Simulation summary

DD-PBE0 on HSE06 geometries gives a carbon–sulfur defect pair (C_{O}–S_{O}) in baddeleyite-type HfO2 (charge -1, spin 1/2, on the O site with 4 Hf at a mean 2.20 Å and the O site with 3 Hf at a mean 2.08 Å, about C1 symmetry, nucleus: Hf with 6 O at 2.10 to 2.23 Å, 1 C at 2.20 Å and 1 S at 3.02 Å, 2.2 Å from the atom with the most spin) (remark: this charge is never the stable one; the isotropic part lacks core polarization) a ¹⁷⁷Hf Fermi contact hyperfine interaction of -7.26 MHz and a ¹⁷⁷Hf anisotropic hyperfine parameter b (A∥ = a + 2b) of 0.95 MHz.